Simulation summary

gaseous PO2H⁺, doublet, cation of: hydridodioxophosphorus by ωB97X-D3(BJ) => net Hirshfeld charge on the P atom 0.87 e, minimum Hirshfeld atomic charge q(O) -0.14 e, most positive Hirshfeld charge on a single O atom 0.10 e, net Hirshfeld charge on the H atom 0.17 e, P Hirshfeld spin population 0.06, lowest Hirshfeld spin population among the oxygen atoms 0.05
gaseous PF5⁻, doublet, anion of: phosphorus pentafluoride by ωB97X-D3(BJ) => net Hirshfeld charge on the P atom 0.25 e, minimum Hirshfeld atomic charge q(F) -0.26 e, most positive Hirshfeld charge on a single F atom -0.21 e, P Hirshfeld spin population 0.61, lowest Hirshfeld spin population among the fluorine atoms 0.00, highest Hirshfeld atomic spin density on any F atom 0.10
gaseous P(CF3)⁻, doublet, anion of: (trifluoromethyl)phosphorus by ωB97X-D3(BJ) => net Hirshfeld charge on the P atom -0.58 e, Hirshfeld (stockholder) charge of the trifluoromethyl moiety -0.42 e, P Hirshfeld spin population 0.89, spin population on CF₃ (Hirshfeld) 0.11
gaseous PEt3, name: triethylphosphine by ωB97X-D3(BJ) => net Hirshfeld charge on the P atom 0.09 e, charge per ethyl group (Hirshfeld) -0.03 e
gaseous PH2(NEt2)⁺, doublet, cation of: (diethylamino)phosphine by ωB97X-D3(BJ) => net Hirshfeld charge on the P atom 0.36 e, Hirshfeld net atomic charge of each hydrogen atom bonded only to the central phosphorus atom 0.06 e, NEt2 ligand charge (Hirshfeld) 0.52 e, P Hirshfeld spin population 0.33, spin population (Hirshfeld) of each terminal hydrogen attached to the central phosphorus 0.04, sum of Hirshfeld atomic spin populations over the diethylamido ligand 0.59
gaseous PCl2(OEt), name: dichloro(ethoxy)phosphine by ωB97X-D3(BJ) => net Hirshfeld charge on the P atom 0.28 e, Hirshfeld atomic charge of each Cl -0.11 e, Hirshfeld partial charge of the ethoxo group -0.05 e
gaseous P(NMe2)3, name: tris(dimethylamino)phosphine by ωB97X-D3(BJ) => net Hirshfeld charge on the P atom 0.21 e, minimum q_Hirshfeld among the NMe₂ ligands -0.08 e, most positive Hirshfeld partial charge on a single N(CH3)2 ligand -0.07 e
gaseous PCl3⁺, doublet, cation of: phosphorus trichloride by ωB97X-D3(BJ) => net Hirshfeld charge on the P atom 0.45 e, Hirshfeld atomic charge of each Cl 0.18 e, P Hirshfeld spin population 0.54, Hirshfeld spin population ρ_spin of each Cl 0.15
gaseous PCl2(OtBu)⁻, doublet, anion of: (tert-butoxy)dichlorophosphine by ωB97X-D3(BJ) => net Hirshfeld charge on the P atom 0.15 e, minimum Hirshfeld atomic charge q(Cl) -0.46 e, most positive Hirshfeld charge on a single Cl atom -0.45 e, net charge on the t-BuO group from Hirshfeld population analysis -0.24 e, P Hirshfeld spin population 0.75, Hirshfeld spin population ρ_spin of each Cl 0.06
gaseous P(tBu)Cl2⁻, doublet, anion of: (tert-butyl)dichlorophosphine by ωB97X-D3(BJ) => net Hirshfeld charge on the P atom 0.04 e, Hirshfeld partial charge of the t-Bu group -0.28 e, minimum Hirshfeld atomic charge q(Cl) -0.39 e, most positive Hirshfeld charge on a single Cl atom -0.37 e, P Hirshfeld spin population 0.68, Hirshfeld spin population on the tert-butyl ligand 0.09
gaseous POBr3⁺, doublet, cation of: tribromooxophosphorus by ωB97X-D3(BJ) => net Hirshfeld charge on the P atom 0.38 e, net Hirshfeld charge on the O atom -0.09 e, minimum Hirshfeld atomic charge q(Br) 0.21 e, most positive Hirshfeld charge on a single Br atom 0.29 e, P Hirshfeld spin population 0.02, O Hirshfeld spin population 0.67
gaseous PHEt⁺, singlet, rearranged, cation of: ethylhydridophosphorus by ωB97X-D3(BJ) => net Hirshfeld charge on the P atom 0.44 e